{"formula": "AuAlS₂", "sg": "Ibam", "xc": "HSE06+D3(BJ)", "remark": "doubtful: it includes the strain energy of another functional's geometry", "energy relative to the R-3m structure [meV/atom]": 81.45}
{"formula": "CoGaF₆", "sg": "R3̄", "xc": "WC", "density of states within about 0.2 eV of the Fermi level [states/eV per atom]": 0.794, "spin polarisation near the Fermi level [%]": -100, "largest spin moment on one atom [μB]": 3.082}
{"formula": "Ni₃Pd₃In₂Sn₄", "sg": "Imm2", "xc": "DFT-PBEsol", "formation energy [eV per atom]": -0.38}
{"formula": "TiNbSiC", "sg": "P3̄m1", "xc": "DFT-PBEsol", "phonon-limited resistivity at 300 K [μΩ cm]": 16.8}
{"formula": "Au₂CaSiS₄", "sg": "Pmn2₁", "xc": "PET-MAD-S 1.6 (machine-learned potential)", "lowest optical phonon at the zone centre (negative if imaginary) [cm⁻¹]": 25.69}
{"formula": "Ta₃W₅", "sg": "Im3̄m", "xc": "DFT-r2SCAN", "phonon-limited resistivity at 300 K [μΩ cm]": 4.2}
{"formula": "Al₄N₃P", "sg": "P3m1", "xc": "DFT-PBEsol", "bulk modulus [GPa]": 151}
{"formula": "Li₂S", "sg": "Pnma", "case": "-0.5% biaxial strain in the (100) plane", "xc": "DFT-HSE06", "calculated band gap [eV]": 4.93}
{"formula": "CsInI₂", "sg": "C2/c", "xc": "DFT-r2SCAN", "lattice constant a [Å]": 10.88, "lattice constant b [Å]": 10.52, "lattice constant c [Å]": 8.752, "density [g/cm³]": 3.985, "mean distance to the nearest neighbour [Å]": 3.368, "β of the conventional cell [°]": 123.5}
{"formula": "TaNb₃As₄P₄", "sg": "P1", "xc": "DFT-PBEsol", "formation energy [eV per atom]": -0.67}
{"formula": "Hf₂ZrCN₂", "sg": "P3m1", "case": "+3% uniaxial strain along [11-20]", "xc": "DFT-PBEsol", "remark": "without LO-TO splitting", "highest zone-center phonon [cm⁻¹]": 611}
{"formula": "Al3GaO6", "sg": "Pc", "case": "+1% uniaxial strain along [010]", "xc": "DFT-r2SCAN", "lattice constant a [Å]": 4.842, "lattice constant b [Å]": 5.028, "lattice constant c [Å]": 8.561, "density [g/cm³]": 4.755, "mean distance to the nearest neighbour [Å]": 1.876, "shortest distance from O to its first shell of neighbours [Å]": 1.857}
{"formula": "AgSn2", "sg": "Fm-3m", "xc": "PET-OMat-S (machine-learned potential)", "lowest optical phonon at the zone centre (negative if imaginary) [cm⁻¹]": 65.32}
{"formula": "Cs2ZnCl4", "sg": "I4/mmm", "xc": "DFT-r2SCAN", "remark": "doubtful", "hole mass (harmonic mean over directions) [m_e]": 1.361}
{"formula": "Sc2Se2Te", "sg": "R-3m", "xc": "rVV10", "elastic constant C13 [GPa]": 15.63, "elastic constant C33 [GPa]": 46.15, "elastic constant C44 [GPa]": 9.50, "Poisson's ratio (Hill average)": 0.279}
{"formula": "Nb₅MoC₃N₃", "sg": "P3m1", "xc": "PET-OMAD-S (machine-learned potential)", "formation energy [eV per atom]": -0.87}
{"formula": "ordered Mg₀.₈Cd₀.₂Se", "sg": "R3m", "xc": "DFT-r2SCAN", "hole mass (harmonic mean over directions) [m_e]": 0.526}
{"formula": "Ba₂Ru", "sg": "P6₃mc", "xc": "DFT-r2SCAN", "remark": "doubtful: two programs disagree under PBEsol", "lattice constant c [Å]": 11.29}
{"formula": "NaAu3ZrTe4", "sg": "P-43m", "xc": "MS1", "formation energy [eV per atom]": -0.56}
{"formula": "Na₅NCl₂", "sg": "R3̄m", "xc": "optB88-vdW", "calculated band gap [eV]": 0.00}
{"formula": "Pt₃Rh", "sg": "Pm3̄m", "case": "at 2 GPa", "xc": "DFT-HSE06", "volume [Å³ per atom]": 14.6}
{"formula": "TiNbVW", "sg": "F4̄3m", "case": "-0.75% biaxial strain in the (001) plane", "xc": "vdW-DF3-opt2", "remark": "without LO-TO splitting", "highest zone-center phonon [cm⁻¹]": 242}
{"formula": "LuScTi₄Co₆", "sg": "I4/mmm", "case": "at 5 GPa", "xc": "PBEsol+DMFT", "largest lasting moment of a d shell in the paramagnet [μB]": 0.368, "largest instantaneous moment of a d shell [μB]": 1.616, "mass enhancement of the quasiparticles": 1.534}
{"formula": "K2NaAgF6", "sg": "Fm-3m", "xc": "SCAN", "remark": "doubtful: it includes the strain energy of another functional's geometry", "formation energy [eV per atom]": -2.31}
{"formula": "ReCoGe", "sg": "P6₃/mmc", "xc": "DFT-r2SCAN", "density [g/cm³]": 13.74, "mean distance to the nearest neighbour [Å]": 2.456, "lattice constant a [Å]": 4.128, "lattice constant c [Å]": 5.205, "mean distance from the Re site to its 14 nearest neighbours [Å]": 2.699}
{"formula": "CsKH₂Cl₄", "sg": "I422", "xc": "DFT (LDA)", "electron effective mass [electron masses]": 0.43}
{"formula": "MoP₂", "sg": "C2/m", "xc": "MACE-MPA-0 (machine-learned potential)", "volume [Å³ per atom]": 14.8}
{"formula": "Ag₂Ga₂GeO₆", "sg": "C2/m", "case": "at 9 GPa", "xc": "OFR2", "volume [Å³ per atom]": 11.5}
{"formula": "In2Ga4AlN7", "sg": "Imm2", "xc": "PET-OMAD-S+D3(BJ) (machine-learned potential)", "formation energy [eV per atom]": -0.59}
{"formula": "Ga3AlP4", "sg": "P-4m2", "case": "+1.5% biaxial strain in the (001) plane, other dimensions held", "xc": "DFT-r2SCAN", "mean distance to the nearest neighbour [Å]": 2.385, "shortest distance from P to its first shell of neighbours [Å]": 2.385, "longest distance from P to its first shell of neighbours [Å]": 2.389}
{"formula": "SrPdAuSi₂", "sg": "I4̄m2", "case": "-2.4% uniaxial strain along [110]", "xc": "DFT-HSE06", "lowest optical phonon at the zone centre (negative if imaginary) [cm⁻¹]": 60.22}
{"formula": "FrRuCl₄F₂", "sg": "P1̄", "xc": "DFT-PBEsol", "remark": "not the ground state", "bulk modulus [GPa]": 7}